Computed values

Compound, Space group, System, Functional, Remark, Result
α-cristobalite SiO₂(101) with 4.9 Q3 silanols (single Si-OH) per nm², -, "reaction O-H* + Sn(tBu)(NMe2)3 → O-Sn(tBu)(NMe2)2* + HNMe2 (first ligand exchange), 1.63 nm² cell", HSE06-D3(BJ)//r2SCAN+rVV10, not checked against measurements, "adsorption energy before reaction (negative if bound) -1.40 eV; reaction energy (from the separated reactants to the separated products) -1.60 eV; reaction energy (from the separated reactants to the separated products, at the best site found) -1.75 eV; reaction energy (from the separated reactants to the adsorbed products, before desorption) -1.86 eV; desorption energy of the gaseous product 0.27 eV"
gas-phase ion-pair formation e⁻ + C6H5Br → Ph⁺ + Br⁻ + e⁻, -, parent molecule: bromobenzene, CCSD(T)//ωB97X-D3(BJ), not checked against measurements, thermochemical threshold energy at 0 K 8.45 eV
stack of SiO2 on 4H-SiC(1-100), -, interface 2, HISS, one small model of the interface; the same calculation in HSE06 missed its lab check, valence band offset (VBM of 4H-SiC less that of amorphous SiO2) 2.81 eV; conduction band offset (CBM of amorphous SiO2 less that of 4H-SiC) 2.06 eV
reaction HCl* → Cl* + H* on Si-terminated CoSi2(111) precovered with 8.1 Cl per nm², -, 1.12 nm² cell, harmonic transition-state theory on rev-vdW-DF2, "this method missed its lab check on clean surfaces' barriers; the barrier may be too high, as the path starts above the reactants' lowest state; the surface itself rearranges", "log10 of the reaction probability per collision from the gas (300 °C, if the layer doesn't block it) -16.7"
La₃GaBr₃, Pm3̄m, r2SCAN structure, LAK + Boltzmann transport with a constant mean free path, "the same calculation in r2SCAN missed its lab check; without dispersion, so weakly bound layers or chains may lie too far apart", apparent carrier density from the size of the mean Hall coefficient at 295 K 0.556 ×10²² cm⁻³; Hall mobility at 295 K per nm of mean free path 2.38 cm²/(V s)
AlCl/NiAl(110) with mixed Al/Ni termination, -, -, RPBE//rev-vdW-DF2, the same calculation in rev-vdW-DF2 missed its lab check, "adsorption energy (negative if bound) -2.01 eV; formation energy (against Al(s), HCl(g) and H2(g)) -1.67 eV"
gas-phase ion-pair formation e⁻ + GeCl2(NMe2) → GeCl2⁻ + NMe2⁺ + e⁻, -, -, B2GP-PLYP-D3(BJ)//ωB97X-D3(BJ), "not checked against measurements; a ground state's spin is unsure; the ion is taken intact, though it has a lower isomer", thermochemical threshold energy at 0 K 8.70 eV
amorphous phase of In-Ga-Zn-O with 1:3:2 cation stoichiometry, -, "O atom (bonded to 1 In, 1 Ga and 1 Zn; 3.80 Å from the defect) at an O vacancy holding one H (charge +1; as H on metal; the missing O was bonded to 2 Ga and 1 Zn; nearest metals Ga at 1.7 Å, Zn at 1.9 Å, Ga at 2.1 Å, Ga at 2.9 Å and In at 3.5 Å)", LAK on r2SCAN geometries, such values missed their lab check; a learned potential made the glass, quadrupole coupling C_Q of ¹⁷O 4.00 MHz
4H-silicon carbide, -, "O-vacancy pair (OC–VC), 4H polytype, charge +2, on the C site with 4 Si at 1.89 Å and the C site with 4 Si at 1.88 to 1.90 Å, atom: O with 3 Si at 1.83 to 1.86 Å, part of the defect", DFT-r2SCAN, the vacancy's electrons may be shared out unevenly, Bader charge of O (ground state) -1.67 e
bond scission of adsorbed MoOF that gives MoO* and F* on molybdenum (110), -, -, r2SCAN+rVV10//rev-vdW-DF2, the same calculation in rev-vdW-DF2 missed its lab check, activation barrier from the adsorbed reactant 0.76 eV
isolated Cu(ads) at step B (triangular microfacet) of Rh(111), -, -, transition-state theory on RPBE with PBEsol's prefactor, the same calculation in r2SCAN+rVV10 missed its lab check on barriers, rate per path of hopping along the step's foot (25 °C) 140000 s⁻¹; rate per path of hopping along the step's foot (100 °C) 3.9e+06 s⁻¹; rate per path of hopping along the step's foot (250 °C) 1.8e+08 s⁻¹; rate per path of hopping along the step's foot (400 °C) 1.5e+09 s⁻¹
a-Si₃N₄ with an areal density of 4.3 per nm² for NH₂ and 4.3 per nm² for NH, -, "reaction N-H* + MoCl5 → N-MoCl4* + HCl at a full inhibitor layer of 2,2,6,6-tetramethyl-3,5-heptanedione (enol) (bound by Hthd + NH2* → C11H19O2* + NH3; 1.7 per nm²), less one molecule per cell,, 1.16 nm² cell", HSE06-D3(BJ)//r2SCAN+rVV10, not checked against measurements; its edge-sharing tetrahedra may be unusually reactive; one patch of a glass that a learned potential made; the reference layer relaxed to a lower form; the slab has a lower form, reaction energy (from the separated reactants to the adsorbed products) -1.67 eV; reaction energy (from the separated reactants to the separated products) -0.58 eV
B3-type Al₀.₇₅Sc₀.₂₅N:Zr with cation-site occupancies of 18.8% Zr and 6.25% compensating vacancies, -, "stress-free, one quasi-random Al24Sc12Zr9N48 cell", DFT-r2SCAN, not checked against measurements, energy relative to the wurtzite phase 149.6 meV per formula unit
Si, Fd-3m, "cleavage through a sheet of interstitial H in the (111) plane, 7.8 H per nm² or 1 per primitive cell of the plane, neutral cell, cut between atomic planes 2.36 Å apart", DFT-r2SCAN, not checked against measurements; the guests' form in the crystal is probably only metastable, change in the rigid work of separation per H atom (from the pure crystal's) -2.13 eV; peak traction (in rigid separation) 7.15 GPa; relative change in the peak traction (from the pure crystal's) -67.9 %
amorphous Al₂O₃ with 7.2 OH/nm², -, "inhibitor layer of tris(dimethylamino)(methyl)silane (bound by SiMe(NMe2)3 + H* → SiC5H15N2* + C2H7N), 1.11 nm² cell", optB88-vdW//r2SCAN+rVV10, r2SCAN+rVV10 missed its lab check on layers' densities and losses; one patch of a glass that a learned potential made; the full layer is bonded otherwise than a lone molecule; the slab has a lower form, reaction energy per added molecule (from 0.9 to 1.8 per nm²) -1.53 eV; reaction energy per added molecule (from 1.8 to 2.7 per nm²) -0.38 eV
elementary step CH₃N(CH)CH₂CH₂N(CH₂)CH₃* → CH₃N(C)CH₂CH₂N(CH₂)CH₃* + H* at the Al/Co-terminated (110) surface of CoAl, -, -, r2SCAN+rVV10//rev-vdW-DF2, not checked against measurements; the slab's lower magnetic state isn't used, reaction energy (each species adsorbed separately) -1.43 eV